First-principles data

At the DFT (r2SCAN) level, SnTiRu2 (P4/mmm) shows an interband ε2 (3 eV) of 27 and an interband ε2 (5 eV) of 10.
According to DFT (r2SCAN), NdHF10B2 (P21/m) has a bulk over shear modulus of 2.11, a longitudinal sound speed of 4.54 km/s, a transverse sound speed of 2.45 km/s, a mean sound speed of 2.73 km/s, a Debye temperature of 355 K and a minimum lattice thermal conductivity of 1.0 W/(m K).
According to DFT (r2SCAN), Ga3Pd3Sc (R-3) has a plasma frequency of 3.01 eV, a rms Fermi velocity of 4.46 ×10⁵ m/s, a resistivity times mean free path of 26.1 ×10⁻¹⁶ Ω m², a lowest plasma frequency of 2.93 eV, a highest plasma frequency of 3.04 eV and a resistivity times mean free path along best axis of 24.7 ×10⁻¹⁶ Ω m².
According to r2SCAN+rVV10, Ba3Si2As4 (C2/c) has an electron mass (at 23° from [10−1]) of 0.23 m_e, an electron mass (along b) of 0.29 m_e and an electron mass (at 20° from [101]) of 0.53 m_e.